Computed values

formula & symmetry & system & functional & result & experiment \\
\hline
NaAgCl$_2$ & P4/mmm, #123 & - & PBEsol & lattice constant a 3.891 Å; lattice constant c 5.487 Å & - \\
Li$_2$TaNbO$_6$ & R3, #146 & Mn on the Li site (site 1 of 2), 1 in 8 & PBE & lattice constant a 5.220 Å; lattice constant c 13.97 Å; mean distance from the doped site to its 6 nearest neighbours 2.207 Å; change in volume per atom 1.268 % & - \\
ordered NbS$_{1.5}$Se$_{0.5}$ & P3m1, #156 & - & PBE+D3(BJ) & lattice constant a 3.335 Å; lattice constant c 24.23 Å & - \\
ScZrGa$_2$Ge$_2$ & C2, #5 & Mn on the Sc site, 1 in 6 & r²SCAN & lattice constant a 3.871 Å; lattice constant b 13.89 Å; lattice constant c 3.958 Å; mean distance from the doped site to its 12 nearest neighbours 2.912 Å; change in volume per atom -0.763 % & - \\
LaAu$_2$ & - & (110) film, about 8 Å thick & PBEsol & lattice constant a 5.964 Å; lattice constant b 5.964 Å; mean distance to the nearest neighbour 2.845 Å; height between the outermost atoms 6.769 Å & - \\
ordered Ge$_{0.5}$Si$_{2.5}$N$_4$ & I$\bar{4}$, #82 & Sb on the Si site (site 2 of 2), 1 in 10 & LDA & lattice constant a 6.548 Å; lattice constant c 6.661 Å; mean distance from the doped site to its 4 nearest neighbours 2.092 Å; change in volume per atom 4.790 % & - \\
ordered In$_{0.75}$Ga$_{0.25}$N & Pm, #6 & - & PBE & lattice constant a 6.985 Å; lattice constant b 3.476 Å; lattice constant c 10.45 Å & - \\
Hf$_3$ZrS$_3$Se$_5$ & P3m1, #156 & Sc on the Hf site (site 3 of 3), 1 in 9 & PBE+D3(BJ) & lattice constant a 3.672 Å; lattice constant c 23.62 Å; mean distance from the doped site to its 6 nearest neighbours 2.629 Å; change in volume per atom -0.924 % & - \\
ordered Ge$_{1.5}$Si$_{1.5}$N$_4$ & Cc, #9 & - & PBE & lattice constant a 8.059 Å; lattice constant b 13.94 Å; lattice constant c 5.827 Å & - \\
PbSnS$_2$ & Amm2, #38 & - & r²SCAN & lattice constant a 4.168 Å; lattice constant b 4.131 Å; lattice constant c 11.85 Å; density 6.347 g/cm³; mean distance to the nearest neighbour 2.632 Å; shortest distance between two atoms 2.530 Å & PbSnS2 (teallite, Pnma): density = 6.36 g/cm³ (measured specific gravity) \\
AgCuNiSn & - & (110) film, about 9 Å thick & PBE & lattice constant a 4.437 Å; lattice constant b 6.275 Å; mean distance to the nearest neighbour 2.631 Å; height between the outermost atoms 7.469 Å & - \\
SrSc2HfGe2 & I4mm & - & PBE & lattice constant a 4.226 Å; lattice constant c 16.07 Å; density 5.800 g/cm³; mean distance to the nearest neighbour 2.926 Å; shortest distance between two atoms 2.868 Å & - \\